Within DFT-PBEsol, In2Ge2Te7 (Fd-3m) is found to have a DOS near E_F (about ±0.4 eV) of 0.800 states/eV per atom.

Within mBEEF, Ag5BiO5 (C2/m, No. 12) (+1.6% biaxial strain in the (001) plane) is found to have a DOS near E_F (about ±0.4 eV) of 0.356 states/eV per atom.

Ba3PtPd8 (R-3m, No. 166) (on the lattice of Ca3PtPd8) was studied in DFT-HSE06, where its DOS near E_F (about ±0.4 eV) equals 0.460 states/eV per atom.

Fe6CoPt2Ni3 (P4mm, No. 99) was studied in vdW-DF2, where its DOS near E_F (about ±0.4 eV) equals 1.001 states/eV per atom, its spin polarization around the Fermi energy equals -37.52 % and its highest spin magnetic moment among all atomic sites equals 2.623 Bohr magnetons.

Within DFT (LDA), Hf8Ni4As3P (Cm, No. 8) is found to have a DOS near E_F (about ±0.4 eV) of 0.676 states/eV per atom.

Within DFT-r2SCAN, Ag12Al5Sn (P-62m, No. 189) is found to have a DOS near E_F (about ±0.4 eV) of 0.285 states/eV per atom.

Within DFT-r2SCAN, Ba5V5O14 (P-3m1, No. 164) (+1.5% biaxial strain in the (0001) plane, other dimensions held) is found to have a DOS near E_F (about ±0.4 eV) of 0.268 states/eV per atom, a spin polarization around the Fermi energy of 96.55 % and a highest spin magnetic moment among all atomic sites of 2.050 Bohr magnetons.

Ba5As3 (P63/mcm) (+4.5% biaxial strain in the (0001) plane) was studied in DFT (LDA), where its DOS near E_F (about ±0.4 eV) equals 0.475 states/eV per atom.

Within DFT-r2SCAN, ZrNi3Si2 (C2/m) is found to have a DOS near E_F (about ±0.4 eV) of 0.544 states/eV per atom.

Fe3As2O8 (P-1, No. 2) (+1% biaxial strain in the (001) plane) was studied in DFT-PBEsol, where its DOS near E_F (about ±0.4 eV) equals 0.527 states/eV per atom, its spin polarization around the Fermi energy equals -98.28 %, its highest spin magnetic moment among all atomic sites equals 3.437 Bohr magnetons, its energy difference ΔE with respect to the unstrained lattice equals 1.221 meV per atom and its average in-plane stress (σ_xx + σ_yy)/2 (tensile > 0) equals 1.568 GPa.

Within rev-vdW-DF2, TiMo3Se2Te6 (P3m1, No. 156) (on the lattice of ZrMo3Se2Te6) is found to have a DOS near E_F (about ±0.4 eV) of 0.315 states/eV per atom.

MnFe2Pd2Ni7 (Pmm2, No. 25) was studied in DFT-PBEsol, where its DOS near E_F (about ±0.4 eV) equals 0.860 states/eV per atom, its spin polarization around the Fermi energy equals -39.24 % and its highest spin magnetic moment among all atomic sites equals 3.338 Bohr magnetons.